DFT results

rev-vdW-DF2 gives atomic H adsorbed on Si-terminated IrSi(011) (axes b < a < c) precovered with 8.9 CH₃ per nm² (A = 1.57 nm²) (remark: the layer has a lower arrangement that the search missed) a minimum adsorbate–surface H–Ir distance of 1.60 Å.

HSE06 on r2SCAN+rVV10 geometries gives strontium-doped Hf₀.₅Zr₀.₅O₂ in the polar Pca2_1 phase, Sr on 3.12% of cation sites with compensating V_O on 1.56% of O sites ((111)-oriented film at -3% epitaxial strain, biaxial, one Zr₁₆Hf₁₅SrO₆₃ special quasirandom structure, uniform switching through the t-phase) (remark: the tetragonal structure is distorted) a calculated energy gap (at the transition state) of 5.21 eV.

DFT-HSE06 gives N on O's site next to a vacancy of O in MgO [Fm-3m] (charge +2, spin 1/2, about C2 symmetry, nucleus: Mg with 4 O at 1.96 to 2.09 Å and 1 N at 2.07 Å, 2.07 Å from the atom with the most spin, mean of 2 alike) (remark: the isotropic part lacks core polarization) a magnesium-25 hyperfine interaction along the principal axis of weakest coupling of 3.99 MHz, a principal value of A(²⁵Mg) with the second-largest magnitude of 4.61 MHz and a ²⁵Mg principal hyperfine coupling constant of largest magnitude of 4.81 MHz.

PBEsol on r2SCAN geometries gives Rh diffusion via vacancies in molybdenum nitride MoN [Pnma, #62] (Mo-site substitution plus Mo vacancy, b < c < a cell convention, element-rich limits at the elemental phases or spontaneous vacancy onset, ignoring other compounds) (remark: the same calculation in r2SCAN missed its lab check; the perfect host can distort, which makes this less sure; diffusion in real samples may be far faster) a diffusion activation energy at the equilibrium vacancy concentration under Mo-rich conditions of 3.80 eV and a diffusion activation energy at the equilibrium vacancy concentration under N-rich conditions of 2.72 eV.

rev-vdW-DF2 gives the splitting of adsorbed SiH₂Cl₂ into adsorbed SiH₂Cl and one chlorine adatom on Si-terminated TaSi₂(101̄2) with silicon predeposited at an areal density of 11.8 atoms/nm² (A = 1.53 nm²) a Cl–Si distance in the transition state, breaking bond of 2.22 Å, a modulus of the imaginary harmonic frequency of the transition structure on a rigid slab of 98 cm^-1, a q_ads(TS), net Bader charge of -0.33 e and an E_ZPE(TS) − E_ZPE(IS) of -0.02 eV.

DFT-r2SCAN gives P substituting for Ni at the coincidence interface of Si-terminated NiSi₂(111) with Ti-terminated TiN(111) (most open Ni site, solute density 1/0.88 nm⁻², coincidence cell 7:12, twist 10.9°, ε(TiN) = -2.8%, -2.8%) (remark: not checked against measurements; an idealized interface, with no sites tried inside the TiN) a segregation energy from substitutional solution in the NiSi₂ bulk (negative when the solute is bound) of -1.73 eV.

PBEsol ΔSCF on r2SCAN+rVV10 geometries predicts that a C atom (in C5H16NSi, which has no bond to the surface; bonded to 3 H and N; one of 2 alike) of reacted SiMe3(NMe2) (turned into C5H16NSi (with H from the slab, with no bond to the surface)) on α-quartz SiO2(10-10) with 7.6 vicinal silanols per nm² (coverage 0.76 per nm²) (remark: its lab check passed, but had no case like this; other products may be lower) has a C 1s binding energy (referenced to the vacuum level of the adsorbate-free surface, calibrated to one measured line) of 292.05 eV.

r2SCAN-D4/SMD//B3LYP-D4 with no outer waters gives the anation of [RhCl₂(H₂O)₄]⁺ by Cl⁻ to yield [RhCl₃(H₂O)₃] and H₂O in aqueous medium (remark: the same calculation in ωB97M-V/SMD missed its lab check; the method's mean absolute error on like measurements is 10.1 log units) a decadic logarithm of the complexation constant at 25 °C of 11.2.

r2SCAN+rVV10 predicts that RuCp2 adsorbed on GaN(10-10), with one F on each top Ga and one H on each top N (non-dissociative adsorption, θ = 1.01 nm⁻²) (remark: the gap nearly closes, so it's sensitive to the cell and method) has a smallest interatomic distance between non-bonded adsorbate H and surface Ga atoms of 2.99 Å and a largest change in Ru-C bond length on adsorption of -0.014 Å.

LC-ωPBE-D3(BJ)/SMD//B3LYP-D4 gives Si-O scission by HF(aq) in SiF₃-OSn(OH)₃ (Sn silicate cluster) (with 3 extra explicit water molecules and 1 M etchant, via an associative route) (remark: this method missed its lab check; includes the metal's uptake of water; the metal may hold too few waters; forms with a further bridge, which can be much lower, were left out) a G_rel of the reactant complex (RC) at 25 °C, with the infinitely separated reactants set to zero of -40.8 kJ/mol, a Gibbs energy of activation for TS1 measured from the separated reactants (Si-F formation and H transfer, 25 °C) of -20.8 kJ/mol, a free energy of intermediate 1 (adduct) at 25 °C with respect to the separated reactants of -43.1 kJ/mol, a Gibbs free energy of TS2 (2 H transfers) relative to the separated reactants at 25 °C of -24.7 kJ/mol, a Gibbs free energy of the second intermediate (adduct) relative to the separated reactants at 25 °C of -36.0 kJ/mol and a free energy of the Si–O bond-forming transition state TS3 relative to the isolated reactants at 25 °C of -25.4 kJ/mol.

r2SCAN on HSE06 geometries predicts that Ge on Al's site next to Hf on Al's site in α-Al2O3 [R-3c] (charge -1, spin 1/2, about C3 symmetry, nucleus: Al with 6 O at 1.85 to 1.98 Å, 4.73 Å from the atom with the most spin, mean of 3 alike) has a ²⁷Al CQ of 2.19 MHz and a spin density integrated over the atom's Voronoi cell of 0.001 electrons.

rev-vdW-DF2 on r2SCAN+rVV10 geometries predicts that single Zn atom on freestanding GaSe monolayer with one Se vacancy in the top Se layer (remark: not checked against measurements; a lower state that displaces an atom of the sheet isn't counted) has a through-sheet diffusion barrier from the deepest site of 1.05 eV.

TASK predicts that V_O near the orthorhombic Hf₀.₅Zr₀.₅O₂(100)/amorphous SiO₂ interface (0.3 Å deep in the o-phase Hf₀.₅Zr₀.₅O₂, relative to interface 2) (remark: one site in one model; the same calculation in HSE06 missed its lab check) has an E(0/-1) − Ev, orthorhombic Hf₀.₅Zr₀.₅O₂ of 4.66 eV and an E(-1/-2) − Ev, orthorhombic Hf₀.₅Zr₀.₅O₂ of 4.77 eV.

DFT-HSE06 gives the Hf_Si–V_N center in β-N₄Si₃ [P6₃/m, #176] (N site surrounded by 3 Si atoms averaging 1.73 Å away, m_tot(q = +2) = 1 μB, m_tot(q = +1) = 0 μB) (remark: one charge is never the lowest (negative U); one vibration describes it poorly; from an extrapolated curve; such values missed their lab check) a Huang–Rhys factor in charge state +2, starting from the geometry of charge state +1 of 44.

LDA on r2SCAN+rVV10 geometries gives a free-standing (112) slab of tetragonal (P42/nmc) Hf₀.₅Zr₀.₅O₂ with 8 cation layers (top and bottom each with 1 replacement(s) of one O by 2 F per 37 Å² cell, alternating atomic layers of Hf and Zr, (hkl) in the 3.6 × 3.6 × 5.2 Å setting) (remark: not checked against measurements; it may have no barrier to the lower form; rough, as the bare film leaves this phase; only metastable) a reaction energy ΔEr of the pristine film with HF, releasing H₂O, per O replaced by 2 F (negative if favourable) of -2.632 eV.

B3LYP-D4/C-PCM with no outer waters predicts that [Ce(H₂NSO₃)(H₂O)₈]²⁺ in aqueous solution (tricapped trigonal prismatic, doublet, ligand bound by 1 sulfuryl O; ligand, in any protonation state: sulfamate) has an O–H bond length for the most positively charged H of 0.970 Å, a ZPE of 612.0 kJ/mol and a CN of Ce of 9.